Task: estimate the r²SCAN+rVV10 result for the Sb1 Sn4 Te3(001) surface in No. 139.
Answer: surface energy 0.4 J/m2

Task: estimate the r2SCAN meta-GGA result for the (211) surface of Sr3Ta4O12 in Im-3m.
Answer: surface energy 1.4 J/m2

Q: What does r2SCAN meta-GGA give for the Co2 N1 Zr6(001) surface in No. 14 (without spin polarization)?
A: The surface energy is 2.0 J/m2.

Q: What does r2SCAN meta-GGA give for the As1 Mn1 Ni1(111) surface in No. 62?
A: The surface energy is 1.1 J/m2.

Q: What does r2SCAN meta-GGA give for the Au1 Nb3 Zn1(111) surface in No. 198?
A: The surface energy is 2.1 J/m2.

Task: estimate the r2SCAN meta-GGA result for the Nb4 O12 Sr3(310) surface in No. 204.
Answer: surface energy 1.3 J/m2

Task: estimate the r2SCAN meta-GGA result for the (111) surface of RbPt4Sn12 in Im-3.
Answer: surface energy 0.7 J/m2

Q: What does r2SCAN meta-GGA give for the Ba1 Cd1 Rh1(201) surface in No. 12?
A: The surface energy is 0.6 J/m2.

Q: What does r2SCAN meta-GGA give for the (001) surface of Sc5SiSe4 in I4/m?
A: The surface energy is 0.6 J/m2.

Task: estimate the r2SCAN meta-GGA result for the Al2 La1 Pd2(102) surface in No. 129.
Answer: surface energy 1.3 J/m2

Task: estimate the r2SCAN meta-GGA result for the B1 Ir3 Sc1(100) surface in No. 221.
Answer: surface energy 2.2 J/m2

Task: estimate the r2SCAN meta-GGA result for the Fe7 Mn6(10-14) surface in No. 166.
Answer: surface energy 2.2 J/m2

Task: estimate the r²SCAN+U result for the F1 Mn2 O4 P1(10-1) surface in No. 15.
Answer: surface energy 0.6 J/m2

Q: What does r²SCAN+rVV10 give for the (11-20) surface of Tl3AsSe3 in R3m?
A: The surface energy is 0.4 J/m2.

Task: estimate the r2SCAN meta-GGA result for the Se4 Ta1 Tl3(110) surface in No. 217.
Answer: surface energy 0.1 J/m2

Task: estimate the r2SCAN meta-GGA result for the Ag1 Cd1 Cu1 Se4 Si1(230) surface in No. 7 (remark: perhaps lowered by a distortion).
Answer: surface energy 0.2 J/m2

Task: estimate the r2SCAN meta-GGA result for the (100) surface of RbAg3Al2 in Cmcm.
Answer: surface energy 0.7 J/m2

Q: What does r2SCAN meta-GGA give for the La5 O1 Si3(112) surface in No. 140?
A: The surface energy is 0.9 J/m2.

Q: What does r²SCAN+rVV10 give for the Ce1 Hf7 O16(011) surface in No. 1?
A: The surface energy is 1.6 J/m2.

Task: estimate the r²SCAN+rVV10 result for the Ga2 Mg1 N4 Sn1(010) surface in No. 31.
Answer: surface energy 1.9 J/m2

Q: What does r2SCAN meta-GGA give for the Fe4 Mn1 Si3(010) surface in No. 38?
A: The surface energy is 2.1 J/m2.

Task: estimate the r²SCAN+rVV10 result for the Ge1 Li2 Mg1 Te4(103) surface in No. 82.
Answer: surface energy 0.5 J/m2

Q: What does r²SCAN+rVV10 give for the (11-20) surface of BiInSe3 in R3m?
A: The surface energy is 0.6 J/m2.

Task: estimate the r2SCAN meta-GGA result for the As1 Br6 Hg1 Rb2(111) surface in No. 225.
Answer: surface energy 0.0 J/m2